Zn MOF-74 with Mn on 3 of six sites and F on its rings by r2SCAN-D4 → E_b(PH3) 71.8 kJ/mol, calculated density 1.29 g cm⁻³, D_i 11.5 Å, maximum diameter of a sphere that can diffuse through 10 Å